Calculated properties

compound & case & functional & remark & result \\
\hline
non-crystalline InGaZnO$_4$ & O atom (neighbours Ga at 1.97 Å (which has 5 O), In at 2.06 Å (5 O), Ga at 2.17 Å (5 O), In at 2.22 Å (6 O)), defect-free, quenched sample 8, 1 eV broadening, energy scale calibrated to ZnO's measured peak & LAK with a full core hole on r2SCAN geometries & not checked against measurements; a learned potential made the glass & O K-edge XANES peak height (absolute cross section, peak 1 of 3) 1.38 Mb; X-ray absorption cross-section σ at the 2nd of 3 O K-edge peaks 0.49 Mb; O K-edge XAS peak height (absolute cross section, 3rd of 3 peaks) 0.69 Mb \\
amorphous In-Ga-Zn oxide (In:Ga:Zn = 10:1:1) & O atom (neighbours Ga at 1.86 Å (which has 4 O), In at 2.06 Å (5 O), In at 2.17 Å (3 O); 3.22 Å from the defect) at an O vacancy (charge 0; the missing O was bonded to 3 In; nearest metals In at 1.4 Å, In at 2.1 Å, In at 2.2 Å, In at 3.2 Å and In at 3.6 Å), 1 eV broadening, energy scale calibrated to ZnO's measured peak & r2SCAN with half a core hole & not checked against measurements; a learned potential made the glass & O K-edge XANES peak height (absolute cross section, peak 1 of 4) 1.08 Mb; X-ray absorption cross-section σ at the 2nd of 4 O K-edge peaks 0.83 Mb; O K-edge XAS peak height (absolute cross section, 3rd of 4 peaks) 0.79 Mb; σ$_{peak}$ (O K-edge, peak 4 of 4) 0.77 Mb \\
amorphous In-Ga-Zn oxide (In:Ga:Zn = 4:2:3) & O atom (neighbours Ga at 1.89 Å (which has 5 O), Zn at 2.08 Å (5 O), In at 2.10 Å (6 O), In at 2.26 Å (6 O)), defect-free, quenched sample 4, 1 eV broadening, energy scale calibrated to ZnO's measured peak & r2SCAN with a full core hole & not checked against measurements; a learned potential made the glass & O K-edge XANES peak height (absolute cross section, peak 1 of 4) 1.15 Mb; X-ray absorption cross-section σ at the 2nd of 4 O K-edge peaks 0.60 Mb; O K-edge XAS peak height (absolute cross section, 3rd of 4 peaks) 0.71 Mb; σ$_{peak}$ (O K-edge, peak 4 of 4) 0.42 Mb \\
In-Ga-Zn oxide (amorphous, 1:3:6 metal atomic ratio) & O atom (neighbours Ga at 1.83 Å (which has 4 O), Zn at 1.94 Å (4 O), In at 2.18 Å (5 O)), defect-free, quenched sample 3, 1 eV broadening, energy scale calibrated to ZnO's measured peak & r2SCAN with a full core hole & not checked against measurements; a learned potential made the glass & O K-edge XANES peak height (absolute cross section, peak 1 of 3) 0.96 Mb; X-ray absorption cross-section σ at the 2nd of 3 O K-edge peaks 0.97 Mb; O K-edge XAS peak height (absolute cross section, 3rd of 3 peaks) 0.32 Mb \\
In-Ga-Zn oxide (amorphous, 2:1:1 metal atomic ratio) & O atom (of a hydroxyl; neighbours Zn at 2.04 Å (which has 4 O), In at 2.14 Å (6 O), Ga at 2.18 Å (5 O); H at 1.022 Å; 1.02 Å from the defect) at interstitial H (charge +1; as a hydroxyl; nearest metals Zn at 2.4 Å, Ga at 2.5 Å, In at 2.6 Å, In at 2.7 Å and In at 2.7 Å), 1 eV broadening, energy scale calibrated to ZnO's measured peak & r2SCAN with a full core hole & not checked against measurements; a learned potential made the glass & O K-edge XANES peak height (absolute cross section, peak 1 of 2) 0.83 Mb; X-ray absorption cross-section σ at the 2nd of 2 O K-edge peaks 1.51 Mb \\
non-crystalline Ga$_2$O$_3$ & O atom (of a hydroxyl; neighbours Ga at 1.95 Å (which has 5 O), Ga at 1.96 Å (5 O); H at 0.975 Å; 0.98 Å from the defect) at interstitial H (charge +1; as a hydroxyl; nearest metals Ga at 2.3 Å, Ga at 2.4 Å, Ga at 2.5 Å, Ga at 2.7 Å and Ga at 3.1 Å), 1 eV broadening, energy scale calibrated to ZnO's measured peak & r2SCAN with half a core hole & not checked against measurements; a learned potential made the glass & O K-edge XANES peak height (absolute cross section, peak 1 of 3) 0.84 Mb; X-ray absorption cross-section σ at the 2nd of 3 O K-edge peaks 1.56 Mb; O K-edge XAS peak height (absolute cross section, 3rd of 3 peaks) 0.95 Mb \\
In-Ga-Zn oxide (amorphous, 5:1:6 metal atomic ratio) & O atom (neighbours Zn at 2.12 Å (which has 4 O), In at 2.13 Å (5 O), In at 2.16 Å (5 O), Zn at 2.17 Å (5 O); 2.27 Å from the defect) at an O vacancy (charge +2; the missing O was bonded to 1 In and 3 Zn; nearest metals Zn at 2.0 Å, In at 2.3 Å, Zn at 2.4 Å, Zn at 2.5 Å and In at 3.6 Å), 1 eV broadening, energy scale calibrated to ZnO's measured peak & r2SCAN with a full core hole & not checked against measurements; a learned potential made the glass & O K-edge XANES peak height (absolute cross section, peak 1 of 5) 0.89 Mb; X-ray absorption cross-section σ at the 2nd of 5 O K-edge peaks 0.79 Mb; O K-edge XAS peak height (absolute cross section, 3rd of 5 peaks) 0.62 Mb; σ$_{peak}$ (O K-edge, peak 4 of 5) 0.40 Mb; σ$_{peak}$ (O K-edge, peak 5 of 5) 0.38 Mb \\
In-Ga-Zn oxide (amorphous, 1:1:2 metal atomic ratio) & O atom (neighbours Ga at 1.83 Å (which has 4 O), Zn at 2.16 Å (5 O), Zn at 2.18 Å (5 O), In at 2.19 Å (5 O); 3.35 Å from the defect) at an O vacancy (charge +2; the missing O was bonded to 2 In and 2 Zn; nearest metals Zn at 1.7 Å, In at 2.6 Å, Ga at 3.0 Å, Zn at 3.1 Å and Zn at 3.2 Å), 1 eV broadening, energy scale calibrated to ZnO's measured peak & LAK with a full core hole on r2SCAN geometries & not checked against measurements; a learned potential made the glass; includes a lasting rearrangement of the glass & O K-edge XANES peak height (absolute cross section, peak 1 of 3) 1.00 Mb; X-ray absorption cross-section σ at the 2nd of 3 O K-edge peaks 0.43 Mb; O K-edge XAS peak height (absolute cross section, 3rd of 3 peaks) 0.43 Mb \\
non-crystalline In$_2$O$_3$ & O atom (neighbours In at 2.08 Å (which has 5 O), In at 2.14 Å (5 O), In at 2.23 Å (5 O), In at 2.26 Å (6 O)), defect-free, quenched sample 3, 1 eV broadening, energy scale calibrated to ZnO's measured peak & r2SCAN with a full core hole & not checked against measurements; a learned potential made the glass & O K-edge XANES peak height (absolute cross section, peak 1 of 3) 1.10 Mb; X-ray absorption cross-section σ at the 2nd of 3 O K-edge peaks 0.78 Mb; O K-edge XAS peak height (absolute cross section, 3rd of 3 peaks) 0.34 Mb \\
In-Ga-Zn oxide (amorphous, 1:2:1 metal atomic ratio) & O atom (neighbours Ga at 1.83 Å (which has 4 O), Zn at 1.99 Å (4 O), In at 2.13 Å (5 O)), defect-free, quenched sample 2, rearranged to a lower form, 1 eV broadening, energy scale calibrated to ZnO's measured peak & LAK with a full core hole on r2SCAN geometries & not checked against measurements; a learned potential made the glass & O K-edge XANES peak height (absolute cross section, peak 1 of 2) 0.75 Mb; X-ray absorption cross-section σ at the 2nd of 2 O K-edge peaks 1.18 Mb \\
amorphous In-Ga-Zn oxide (In:Ga:Zn = 2:1:2) & O atom (neighbours Zn at 1.96 Å (which has 4 O), In at 2.15 Å (5 O), In at 2.16 Å (6 O), In at 2.25 Å (6 O)), defect-free, quenched sample 4, 1 eV broadening, energy scale calibrated to ZnO's measured peak & LAK with a full core hole on r2SCAN geometries & not checked against measurements; a learned potential made the glass & O K-edge XANES peak height (absolute cross section, peak 1 of 3) 0.89 Mb; X-ray absorption cross-section σ at the 2nd of 3 O K-edge peaks 0.78 Mb; O K-edge XAS peak height (absolute cross section, 3rd of 3 peaks) 0.35 Mb \\
amorphous In-Ga-Zn oxide (In:Ga:Zn = 1:1:4) & O atom (neighbours Ga at 1.90 Å (which has 5 O), In at 2.10 Å (6 O), Zn at 2.11 Å (4 O), Zn at 2.20 Å (4 O); 2.79 Å from the defect) at an O vacancy (charge 0; the missing O was bonded to 1 Ga and 3 Zn; nearest metals Zn at 1.5 Å, Ga at 1.6 Å, Zn at 2.2 Å, Zn at 2.6 Å and Zn at 2.8 Å), 1 eV broadening, energy scale calibrated to ZnO's measured peak & LAK with a full core hole on r2SCAN geometries & not checked against measurements; a learned potential made the glass; includes a lasting rearrangement of the glass & O K-edge XANES peak height (absolute cross section, peak 1 of 4) 1.10 Mb; X-ray absorption cross-section σ at the 2nd of 4 O K-edge peaks 0.58 Mb; O K-edge XAS peak height (absolute cross section, 3rd of 4 peaks) 0.74 Mb; σ$_{peak}$ (O K-edge, peak 4 of 4) 0.42 Mb \\
In-Ga-Zn oxide (amorphous, 4:1:1 metal atomic ratio) & O atom (of a hydroxyl; neighbours Zn at 2.08 Å (which has 4 O), In at 2.17 Å (5 O), In at 2.31 Å (5 O); H at 1.009 Å; 1.01 Å from the defect) at interstitial H (charge +1; as a hydroxyl; nearest metals Zn at 2.4 Å, In at 2.5 Å, In at 2.6 Å, In at 2.7 Å and In at 2.7 Å), 1 eV broadening, energy scale calibrated to ZnO's measured peak & r2SCAN with half a core hole & not checked against measurements; a learned potential made the glass & O K-edge XANES peak height (absolute cross section, peak 1 of 2) 0.54 Mb; X-ray absorption cross-section σ at the 2nd of 2 O K-edge peaks 1.57 Mb \\
a-In-Ga-O (cation ratio In:Ga = 1:1) & O atom (neighbours Ga at 2.11 Å (which has 5 O), In at 2.11 Å (6 O), In at 2.22 Å (5 O), In at 2.28 Å (7 O)), defect-free, quenched sample 4, 1 eV broadening, energy scale calibrated to ZnO's measured peak & r2SCAN with half a core hole & not checked against measurements; a learned potential made the glass & O K-edge XANES peak height (absolute cross section, peak 1 of 2) 1.25 Mb; X-ray absorption cross-section σ at the 2nd of 2 O K-edge peaks 1.21 Mb \\
In-Ga-Zn oxide (amorphous, 3:1:2 metal atomic ratio) & O atom (neighbours In at 2.11 Å (which has 6 O), In at 2.17 Å (6 O), In at 2.19 Å (5 O), Zn at 2.23 Å (5 O)), defect-free, quenched sample 3, 1 eV broadening, energy scale calibrated to ZnO's measured peak & r2SCAN with a full core hole & not checked against measurements; a learned potential made the glass & O K-edge XANES peak height (absolute cross section, peak 1 of 4) 0.86 Mb; X-ray absorption cross-section σ at the 2nd of 4 O K-edge peaks 0.75 Mb; O K-edge XAS peak height (absolute cross section, 3rd of 4 peaks) 0.81 Mb; σ$_{peak}$ (O K-edge, peak 4 of 4) 0.83 Mb \\
a-In-Ga-O (cation ratio In:Ga = 3:1) & O atom (neighbours Ga at 1.82 Å (which has 4 O), In at 2.13 Å (6 O), In at 2.28 Å (6 O)), defect-free, quenched sample 3, 1 eV broadening, energy scale calibrated to ZnO's measured peak & r2SCAN with half a core hole & not checked against measurements; a learned potential made the glass & O K-edge XANES peak height (absolute cross section, peak 1 of 2) 0.99 Mb; X-ray absorption cross-section σ at the 2nd of 2 O K-edge peaks 1.02 Mb \\
In-Ga-Zn oxide (amorphous, 5:1:3 metal atomic ratio) & O atom (neighbours Ga at 1.89 Å (which has 4 O), Zn at 2.10 Å (4 O), In at 2.24 Å (6 O), In at 2.27 Å (6 O)), defect-free, quenched sample 3, 1 eV broadening, energy scale calibrated to ZnO's measured peak & r2SCAN with half a core hole & not checked against measurements; a learned potential made the glass & O K-edge XANES peak height (absolute cross section, peak 1 of 2) 1.10 Mb; X-ray absorption cross-section σ at the 2nd of 2 O K-edge peaks 1.07 Mb \\